Computed values

Within r2SCAN, NaSr2CsCl6 in R3 is found to have a lowest zone-centre optic mode frequency (negative when imaginary) of 32.55 cm^-1, a relative permittivity ε$_{r}$ (electronic contribution, averaged over directions) of 2.436, an orientationally averaged refractive index in the long-wavelength limit of 1.561 and a refractive index difference n$_{e}$ − n$_{o}$ of -0.007.